DFT results

formula & space group & case & functional & remark & result \\
\hline
Ag$_2$Mg$_3$Sr & P6/mmm & neutral native silver interstitial (Ag$_{\mathrm{i}}$), periodic cell with 36 atoms & HSE12 & - & D(E) averaged from about 0.4 eV below to about 0.4 eV above E$_F$ 0.412 states/eV per atom \\
TaW7 & Pm-3 & - & HSE & doubtful & D(E) averaged from about 0.4 eV below to about 0.4 eV above E$_F$ 0.401 states/eV per atom \\
Ag$_3$CrS$_4$ & I$\bar{4}$2m & neutral chromium vacancy defect (Vac$_{\mathrm{Cr}}$), periodic cell with 32 atoms & r²SCAN & - & D(E) averaged from about 0.4 eV below to about 0.4 eV above E$_F$ 0.570 states/eV per atom; spin polarisation of the electronic states near the Fermi level 22.32 %; highest spin magnetic moment among all atomic sites 1.543 μB \\
Nb$_2$Ta$_6$CN$_3$ & P2/m & tungsten on the niobium site (W$_{\mathrm{Nb}}$), 1-in-4 replacement & MS-PBEl & - & D(E) averaged from about 0.4 eV below to about 0.4 eV above E$_F$ 0.396 states/eV per atom \\
AgPt$_3$Y$_2$Ge$_4$ & P$\bar{4}$m2 & - & TPSS & - & D(E) averaged from about 0.4 eV below to about 0.4 eV above E$_F$ 0.417 states/eV per atom \\
C16 CuAl$_2$ & - & antimony on the aluminum site (Sb$_{\mathrm{Al}}$), 25% Sb substitution & r²SCAN & - & D(E) averaged from about 0.4 eV below to about 0.4 eV above E$_F$ 0.291 states/eV per atom \\
Mg2La & P63/mmc & Cd substituting for Mg (site 1 of 2), 1 in 24 & r²SCAN & - & D(E) averaged from about 0.4 eV below to about 0.4 eV above E$_F$ 0.959 states/eV per atom \\
Au2InSn2Sb & R3m & - & r²SCAN & - & D(E) averaged from about 0.4 eV below to about 0.4 eV above E$_F$ 0.387 states/eV per atom \\